crystal; space group; case; method; remark; result; observed
Ag3AuCu2Sn2; Amm2; biaxial ε_∥ = -2.25%, (001) plane; PET-OMat-S (machine-learned potential); -; volume 17.8 Å³/atom; -
PdSnZr; F-43m; -; DFT-PBEsol; -; "density 8.363 g/cm³; mean distance to the nearest neighbour 2.732 Å; lattice constant a 6.310 Å; mean distance from the Zr site to its 4 nearest neighbours 2.732 Å"; density 8.32 g/cm³ (AgAsMg type, powder, X-ray density), a = 6.321 Å (AgAsMg type, powder)
AuHO2; -; isolated sheet; PBEsol+D4; doubtful; electron affinity 4.92 eV; -
AlSbFe2O6; R3; -; DFT-PBE; -; theoretical band gap 0.18 eV; -